Computed values

formula; case; functional; remark; C_Q (e²qQ/h) of ⁶⁷Zn [MHz]
amorphous indium-zinc oxide (1:5 In:Zn); "Zn atom (bonded to 4 O; 3.39 Å from the defect) at an O vacancy (charge 0; the missing O was bonded to 1 In and 3 Zn; nearest metals In at 2.1 Å, Zn at 2.2 Å, Zn at 2.5 Å, Zn at 2.7 Å and Zn at 3.1 Å)"; HSE06 on r2SCAN geometries; "such values missed their lab check; a learned potential made the glass; it may ionize in a larger cell; the sign means little, as η is near 1"; 17.0